First-principles data

Sr-Ir-Cu-Ga compound SrIr₂CuGa₄ (space group #166)
functional: HSE06 hybrid DFT
remark: doubtful: it includes the strain energy of another functional's geometry
ΔHf: -0.45 eV atom⁻¹

HfAu5Zn4 (space group P4/mmm)
functional: SevenNet-l3i5 (machine-learned potential)
ΔHf: -0.31 eV atom⁻¹

Ca2ZrPt3Ge4 (space group P-4m2)
functional: TPSS
remark: doubtful: it includes the strain energy of another functional's geometry
ΔHf: -0.75 eV atom⁻¹

Y-Sc-Al compound YSc₂Al₆ (space group #191)
functional: SG4
remark: doubtful: it includes the strain energy of another functional's geometry
ΔHf: -0.47 eV atom⁻¹

W2Mo3S10 (space group Cm)
functional: r2SCAN+D3(BJ)
ΔHf: -1.04 eV atom⁻¹

Mg-Au-In compound Mg₃Au₂In (space group #123)
functional: r2SCAN+D3(BJ)-ATM
remark: doubtful: it includes the strain energy of another functional's geometry
ΔHf: -0.46 eV atom⁻¹

Cs2AgCuBr5Cl (space group I4mm)
functional: SevenNet-l3i5 (machine-learned potential)
ΔHf: -1.05 eV atom⁻¹

YScZnIn (space group F-43m)
functional: DFT (PBEsol)
ΔHf: -0.43 eV atom⁻¹